Calculated properties

Task: estimate the r2SCAN meta-GGA result for Au3In2 (No. 164).
Answer: formation energy -0.22 eV atom⁻¹

Task: estimate the OFR2 result for Nb2AlGa (No. 13) (remark: doubtful: it includes the strain energy of another functional's geometry).
Answer: formation energy -0.30 eV atom⁻¹

Task: estimate the HSEsol+SOC result for Nb4Ta3Mo2 (No. 164) (under 4 GPa).
Answer: theoretical band gap Eg 0.00 eV

Task: estimate the r2SCAN meta-GGA result for Mo2GaC MAX phase (No. 194) (strained +6.75% in shear between [1-100] and [11-20]).
Answer: nearest-neighbor distance averaged over all atoms 2.248 Å, shortest Mo–neighbor distance in the first coordination shell 2.085 Å and longest center-to-vertex distance in the Mo coordination polyhedron 2.151 Å

Q: What does SevenNet-0 (machine-learned potential) give for SrBa2As2 (No. 164)?
A: The atomic volume is 37.8 A^3/atom.

Q: What does LAK give for Cd3PbS3Se (No. 123)?
A: The atomic volume is 24.0 A^3/atom.

Task: estimate the AK13 result for C9H5N (P-1) (+0.75% biaxial strain in the (001) plane).
Answer: hole effective mass mh* harmonically averaged over directions 5.570 m₀

Q: What does r2SCAN meta-GGA give for PuMg2 (Fd-3m)?
A: The average DOS within approximately ±0.2 eV of the Fermi level is 1.760 states/eV per atom, the spin polarization near EF is 50.31 % and the highest spin magnetic moment among all atomic sites is 5.619 Bohr magnetons.